According to r2SCAN on r2SCAN+rVV10 geometries, Cd-substituted γ-InSe (R3m, 6.25% Cd on the In site, 1.1×10²¹ cm⁻³) (bulk layered host, neutral dopants in periodic supercell geometry at the site neighboring 3 Se and 1 In (bottom half of the layer in z), lattice held at undoped r2SCAN+rVV10 values, site sym. 3m, w/o SOC) (remark: the same calculation in HSE06 missed its lab check; another form is close in energy, and other methods may prefer it) has an energy upshift ΔE of the fundamental absorption edge of 0.665 eV. According to PBE0-D3(BJ)/SMD//B3LYP-D4, Sn-O bond breaking by HF(aq) in SnO2 modeled as a Sn(OH)3-OSn(OH)3 cluster (6 additional explicit water molecules, 1 M etchant, pathway in which the metal first binds the incoming group) (remark: this method missed its lab check; includes the metal's uptake of water; the metal may hold too few waters; forms with a further bridge, which can be much lower, were left out) has a ΔG of the reactant complex vs. separated reactants (25 °C) of -95.6 kJ mol⁻¹, a ΔG‡(TS1) relative to separated reactants (Sn–F formation + 2 H transfers, 25 °C) of -56.6 kJ mol⁻¹, a Gibbs energy change at 25 °C from the separated reactants to the first intermediate (bond uncleaved, metal bearing a new group other than water) of -120.4 kJ mol⁻¹, a free energy of intermediate 2, with the bond unbroken and a new non-aqua ligand on the metal centre, relative to the isolated reactants at 25 °C of -74.7 kJ mol⁻¹ and a product-complex free energy at 25 °C, referenced to the free reactants of -97.5 kJ mol⁻¹. According to DFT-r2SCAN, an O atom (bonded to 2 In and 2 Ga; 2.51 Å from the defect) at interstitial H (charge +1; as a hydroxyl; nearest metals Ga at 2.4 Å, Ga at 2.4 Å, Ga at 2.4 Å, In at 2.8 Å and In at 2.9 Å) in a-InGaO (In:Ga = 2:1) (remark: not checked against measurements; a learned potential made the glass; without the cell's charged background, about 0.2 eV higher per unit of positive charge; with the core hole its sign may differ) has an initial-state O 1s core-level binding energy shift relative to the O average in the defect-free film of 0.69 eV and an initial-state ΔBE(O 1s) vs. the same atom without the defect of 0.31 eV. At the RPBE//r2SCAN+rVV10 level, pristine p(2×2)-reconstructed Si0.5Ge0.5(100) slab with tilted dimers after Br adsorption at 8.2 per nm² (surface area of 1.23 nm² per cell) (remark: a rebuilt layer, which a real surface needn't reach; one random arrangement of the alloy; r2SCAN+rVV10 missed its lab check on level shifts) shows a vacuum level offset between the modified and unmodified surfaces (modified minus unmodified), referenced to the bulk-like region of the slab of 0.31 eV. According to DFT-r2SCAN, diffusion of the pair of substitutional Si and a vacancy on Cu sites along the (112)[1-10] symmetric tilt grain boundary in θ-CuAl2 (remark: not checked against measurements) has a point-defect segregation energy from bulk CuAl2 (negative if exothermic) of -0.44 eV. At the DFT-PBEsol level, the band of the Al-O stretch of OH bonded to two Al (mixed with the Al-O stretch of OH bonded to two Al and Ru; one mode per cell) at the reacting site after the step O-H* + Ru(EtCp)2 → O-Ru(EtCp)* + EtCpH on hydroxylated α-Al2O3(0001) surface with 15.3 bridging OH groups per nm² (in-plane cell area of 1.4 nm²) (remark: the product may have lower forms) shows a mean internuclear distance r of the bonds taking part in the stretch of 1.835 Å. According to PBEsol on rescaled r2SCAN geometries, H bound to the Ti vacancy in TaTiN2 (space group I41/amd) (H coordinated to 1 N, host N in off-lattice positions) (remark: not checked against measurements; the real crystal is probably full of vacancies, unlike this ideal one) has an interstitial H–vacancy binding energy without zero-point correction (positive = attractive) of 1.44 eV and a H–vacancy binding energy (relative to interstitial H, positive for attraction, with r2SCAN ZPE correction) of 1.38 eV. According to DD-PBE0 on HSE06 geometries, N_B in h-boron nitride (space group P63/mmc) (at the measured lattice, charge +1, spin 1/2, about D3h symmetry, nucleus: B with 3 N at 1.44 to 1.45 Å, 4.41 Å from the atom with the most spin, mean of 6 alike) has an isotropic ¹¹B hyperfine coupling constant of 0.03 MHz, an A_dip(¹¹B) (A∥ = A_iso + 2A_dip) of 0.26 MHz, a nuclear quadrupole coupling constant of ¹¹B of 3.74 MHz and a Voronoi spin population of the atom of 0.000 electrons. According to r2SCAN-D4//ωB97X-D3(BJ) (ωB97X-V for some structures), the exchange reaction RuHF4(g) + AlH3(g) → RuH2F3(g) + AlH2F(g) (remark: not checked against measurements; the saddle lies below the separated products; part of the path wasn't followed, so the barrier may be higher) has a transition-state enthalpy at 298 K (relative to the separated reactants, quartet path) of -140.3 kJ/mol. According to DFT-r2SCAN, He bound to the C vacancy in AlTi2C (space group P63/mmc) (remark: not checked against measurements) has a log₁₀(N_vac/N_host) for a trapped He fraction of 0.5 at T = 100 °C of -2.5, a log₁₀(N_vac/N_host) for a trapped He fraction of 0.5 at T = 400 °C of -1.5 and a log₁₀(N_vac/N_host) for a trapped He fraction of 0.5 at T = 800 °C of -1.1. At the r2SCAN ΔSCF level, a Hf atom (bonded to 5 O at 2.01 to 2.20 Å and 1 Ti at 3.43 Å; 2.5 Å from the defect's centre; 2.8 Å into the orthorhombic Hf0.5Zr0.5O2 from the electrode's outer plane that the polarization points away from) at an O vacancy (1.4 Å outside the electrode's outer plane that the polarization points away from) in a stack of orthorhombic Hf0.5Zr0.5O2 between TiN(111) electrodes (remark: atoms' shifts narrowly missed their lab check; one small model of the interface; the stack's own moments are left out; without the defect, a final state screened by an electron from the metal, up to 1 eV under the poorly screened one; a final state screened by an electron from the metal, up to 1 eV under the poorly screened one; the frozen core made Hf's shifts 21% too large in test molecules) shows a ΔEB(Hf 4f) relative to the same atom in the defect-free system of -0.33 eV. According to rev-vdW-DF2, an ordered monolayer of the silanetriol C7H10O3Si (O-H* + R-Si(OH)3 → O-Si(OH)2R* + H2O, R = benzyl) on 4H-SiC(0001), with one OH on each top Si atom (areal density 4.07 nm⁻², 2-molecule supercell) (remark: not checked against measurements; on the hexagonally stacked one of this polytype's two terraces; the silanes aren't cross-linked) has a ΔE_rxn per molecule (vs uncoated surface + gas, negative if favourable) of -0.66 eV and a ΔE_rxn per unit area (vs uncoated surface + gas, negative if exothermic) of -2.7 eV/nm². According to DFT-r2SCAN, the 12 O atoms (those within 4 Å of the defect) at an O vacancy (charge +2; the missing O was bonded to 2 Ga and 2 Zn; nearest metals Zn at 2.1 Å, Ga at 2.5 Å, Zn at 2.5 Å, Ga at 3.3 Å and Ga at 3.3 Å) in amorphous phase of In-Ga-Zn-O with 1:3:6 cation stoichiometry (remark: not checked against measurements; a learned potential made the glass; includes a lasting rearrangement of the glass; without the cell's charged background, about 0.2 eV higher per unit of positive charge) has an initial-state contribution to the mean oxygen 1s binding-energy shift from the same atoms in the absence of the defect of -0.03 eV. According to DD-r2SCAN + one-dimensional multiphonon theory with HSE06 coupling, Nb_Ga in gallium(III) phosphide (net magnetization 1 μB (q = +1), 2 μB (q = 0)) (remark: other routes probably dominate; such values missed their lab check badly, and real capture can be far faster) has a direct NMP hole capture cross section, 300 K, charge state 0 of 5.5e-21 cm². According to rev-vdW-DF2, the reaction Me-amd* → CH3NC(CH3)NCH2* + H* on Al/Cu-terminated η2-CuAl(001) (axes b < c < a) (Me-amd: N,N'-dimethylacetamidinate) (remark: not checked against measurements) has a reaction energy for separately adsorbed reactants and products of 0.19 eV. At the HSE06 ΔSCF on HSE06+D3(BJ) geometries level, an O atom (bonded to 2 Hf at 1.96 Å with an angle of 138°; 3.0 Å from the defect's centre; 1.7 Å into the amorphous HfO2 from the interface) at an O dangling bond (backed by one Hf) with F in place of the O (charge 0; 1.5 Å into the amorphous HfO2 from the interface) in a stack of HfO2 (amorphous) on WS2 (monolayer) (remark: atoms' shifts narrowly missed their lab check; one small model of the interface) shows a ΔEB(O 1s) relative to the same atom in the defect-free system of -0.23 eV. According to harmonic transition-state theory on rev-vdW-DF2, the reaction PF3* → PF2* + F* on Al-terminated NiAl(100) (remark: this method missed its lab check on barriers; further bonds break past the saddle) has a log10 k_fwd (s⁻¹) at 200 °C of 12.5, a log10 k_fwd (s⁻¹) at 300 °C of 12.6, a log10 k_fwd (s⁻¹) at 400 °C of 12.7 and a log10 of the reaction probability per gas-surface collision at 300 °C of 0.0. According to DFT-r2SCAN, antipolar orthorhombic (Pbca) HfO2 with Al on 3.12% of the cation sites and P on 3.12% of the cation sites (stress-free, one quasi-random Hf30AlPO64 cell) (remark: not checked against measurements; a more distorted form of the stress-free polar phase is lower) has a ΔE relative to the polar Pca2_1 phase of 0.4 meV per formula unit. At the LAK on r2SCAN geometries level, a Zn atom (bonded to 4 O; 3.84 Å from the defect) at an O vacancy (charge +2; the missing O was bonded to 1 In, 1 Ga and 2 Zn; nearest metals Zn at 2.2 Å, Zn at 2.4 Å, Ga at 2.5 Å, In at 2.6 Å and Ga at 3.5 Å) in amorphous InGaZnO4 (a-InGaZnO4) (remark: such values missed their lab check; a learned potential made the glass) shows a ⁶⁷Zn quadrupole coupling constant (C_Q) of -21.2 MHz. At the DFT-r2SCAN level, tin (space group I41/amd) (tI4 β-Sn-type structure, tension along [001] under uniaxial stress) (remark: past the first instability in r2SCAN) shows a lateral strain in the [100] direction at 5% elongation of -1.2 %, a lateral strain in the [100] direction at 7.5% elongation of -1.9 %, a lateral strain in the [100] direction at 10% elongation of -2.4 %, a lateral strain in the [100] direction at 12.5% elongation of -2.9 %, a lateral strain in the [100] direction at 15% elongation of -3.5 % and a lateral strain in the [100] direction at 17.5% elongation of -4.0 %. According to r2SCAN on r2SCAN+rVV10 geometries, a C atom (bonded to H, 2 C and Ru; one of 4 alike) of intact adsorbed Ru(EtCp)2 on clean W(110) (at a coverage of 0.88/nm²) (remark: partly dissociated, with a bond stretched by over 18%) has a ground-state Bader charge of C of -0.15 e and a range of initial-state C 1s core-level shifts among like atoms (max − min) of 0.12 eV. According to ωB97M-V/SMD//B3LYP-D4, the intermediate in the aqueous cleavage of the Ti-N bond of TiF3-NH2 (a cluster model of the oxidised surface of a nitride of Ti) by HF2⁻ (3 further explicit waters, etchant at 1 mol/L, a path on which the metal first binds the new group; at this point: with the bond whole and a new group other than water on the metal) has a Wiberg bond index of the Ti–N bond to the leaving group of 0.35, a q_IAO(central Ti) of 1.64 e, an IAO partial charge of the leaving nitrogen atom of -0.79 e and a Ti-O Wiberg bond order (new bond) of 0.48. According to r2SCAN-D4/SMD//B3LYP-D4, Si-O bond breaking by H2O, with assistance from HF, in the water-solvated Si(OSiH3)3-OH cluster model of SiO2 (associative pathway, 3 additional explicit waters, etchant concentration 1 mol/L) (remark: this method missed its lab check; the change with temperature is unreliable) has a base-10 logarithm of the per-bond Eyring rate in s⁻¹ at 80 °C and an etchant concentration of 1 mol L⁻¹ of 0.5. At the DFT-r2SCAN level, Mn at a Σ = 13 (510)[001] symmetric tilt GB in body-centred cubic Mo (on the most open Mo site of the GB, 1 solute/0.76 nm²) (remark: this method missed its lab check) shows a solute binding energy relative to a substitutional site in bulk Mo, negative if bound of -0.29 eV. At the DFT-HSE06 level, Zr on Y's site next to a vacancy of Y in cubic Y2O3 (space group Ia-3) (charge -1, spin 1/2, on the Y site with 6 O at a mean 2.28 Å and the Y site with 6 O at a mean 2.28 Å, about C1 symmetry, nucleus: Zr with 6 O at 1.98 to 2.28 Å, part of the defect, 5.71 Å from the atom with the most spin) (remark: this charge is never the stable one) shows a ⁹¹Zr quadrupole coupling constant CQ of -34.4 MHz, an electric field gradient asymmetry parameter of 0.80 and a Voronoi spin population of the atom of 0.000 electrons. According to DFT-r2SCAN, substitutional Rh on the Pt site at the (111) intrinsic stacking fault in platinum (space group Fm-3m) (remark: this method probably overstates the magnetism) has a Bader charge of Rh at the site nearest the fault plane of 0.31 e, a nearest-neighbor distance of Rh on the site nearest the fault plane of 2.771 Å, a Bader charge of Rh far from the fault of 0.30 e, a distance between Rh and its closest neighboring atom, far from the fault of 2.767 Å and a ΔV_rel at a site remote from the fault plane of -1.3 Å³. According to r2SCAN ΔSCF, the As_Ge-Vac_Ge associate in germanium (at the measured lattice, charge -1, atom: Ge with 3 Ge at 2.50 to 2.51 Å, 2.0 Å from the defect) (remark: such values missed their lab check; the ground state's spin is unsure; one k-point can split like atoms by about 0.3 eV) has a Ge 2p core-level shift relative to the perfect crystal of -0.94 eV, an initial-state contribution to the Ge 2p core-level shift relative to the perfect crystal of -0.92 eV and a screening contribution to the Ge 2p binding-energy shift with respect to the pristine crystal of -0.02 eV. At the G0W0@ωB97X-D3(BJ)//ωB97X-D3(BJ) level, gaseous ZrCl3(OCH2CF3) (name: trichloro(2,2,2-trifluoroethoxo)zirconium) (remark: not checked against measurements) shows an IE of occupied level 1, numbered from the top with degenerate levels merged of 11.8 eV, an IE of occupied level 2, numbered from the top with degenerate levels merged of 11.9 eV, an IE of occupied level 3, numbered from the top with degenerate levels merged of 12.4 eV, an IE of occupied level 4, numbered from the top with degenerate levels merged of 12.5 eV, an IE of occupied level 5, numbered from the top with degenerate levels merged of 13.0 eV and an IE of occupied level 6, numbered from the top with degenerate levels merged of 13.0 eV. At the rev-vdW-DF2 with spin-orbit coupling level, 6-layer WS2 stacked AbA BcB CaC BcB CaC BcB from bottom to top (atomic planes listed from the bottom, A/B/C for anions and a/b/c for cations) (remark: not checked against measurements) shows a Γ-point valence band edge referenced to the upper vacuum level of -5.309 eV, a contribution of layer 1 from the bottom to the valence band maximum of 2 %, a contribution of layer 2 from the bottom to the valence band maximum of 13 %, a contribution of layer 3 from the bottom to the valence band maximum of 30 %, a contribution of layer 4 from the bottom to the valence band maximum of 30 % and a contribution of layer 5 from the bottom to the valence band maximum of 20 %. According to r2SCAN ΔSCF, the O_Se-Ta_W associate in 2H-tungsten diselenide (2H polytype, at the measured lattice, charge -1, atom: Ta with 1 O at 2.08 Å and 5 Se at 2.56 to 2.57 Å, part of the defect) (remark: such values missed their lab check, which had only other elements; the frozen core may make Ta's shifts 10 to 20% too large) has a Ta 4f core-level shift with respect to Ta_W in the -1 charge state of 0.28 eV, a Ta 4f BE shift due to initial-state effects, relative to the Ta-on-W defect at q = -1 of 0.26 eV and a final-state component of the Ta 4f CLS (vs. Ta_W with q = -1) of 0.02 eV. According to r2SCAN+rVV10 + transition-state theory with a kT/h prefactor, an O3≡Si• dangling bond near the SiO2/Si0.5Ge0.5(001) interface, with the Si0.5Ge0.5 pseudomorphically strained to Si (3.6 Å into the amorphous SiO2 from interface 2, total charge 0, reaction: Si-F + H2O → Si-OH + HF) (remark: one path at one site in one model; the products have a lower arrangement; not checked against measurements) has a base-10 logarithm of the reverse rate constant (s⁻¹) including zero-point energy at 125 °C of 6.2 and a base-10 logarithm of the reverse rate constant (s⁻¹) including zero-point energy at 400 °C of 9.2. At the DLPNO-CCSD(T)/CBS//B3LYP-D4 plus ωB97M-V/SMD solvation level, the aqueous cleavage of the Si-Si bond of SiH(SiH3)(OH)-SiH3 (a cluster model of silicon) by HF with H3O⁺ (3 further explicit waters, etchant at 1 mol/L, its parts already together, associative path) (remark: this method missed its lab check) shows a free energy of activation ΔG_act (25 °C, max. rise from reactants or any prior minimum) of 122.6 kJ mol⁻¹ and a log10 k (Eyring, per bond, k in s⁻¹, 25 °C, 1 M preassociated etchant) of -8.7.